Computed values

| Crystal | Symmetry | Case | Method | Result |
|---|---|---|---|---|
| Al₅P₂Sb₃(100) surface | I4̄m2 | 4.2 Å thick layer | DFT (PBEsol) | conduction band minimum below the vacuum level 3.95 eV |
| Sn₂Mo₂S₇Te | Cm | W substituting for Mo, sublattice concentration 1/6 | DFT (PBEsol) | substitution energy E_sub 0.15 eV |
| Zr₃Ti₃Sn₂Si | P6̄2m | Sb substituting for Sn, with 25% antimony | vdW-DF3-opt1 | electronic density of states near the Fermi level (within about 0.4 eV) 0.591 states/eV per atom |
| Sr₂PdAg | P4/mmm | - | DFT (PBEsol) | electronic density of states near the Fermi level (within about 0.2 eV) 0.501 states/eV per atom; mean magnitude of the group velocity on the Fermi surface 5.843 10⁵ m/s; G_VRH 18.86 GPa; VRH Young's modulus 48.97 GPa; elastic stiffness c11 67.05 GPa; elastic stiffness c12 27.79 GPa |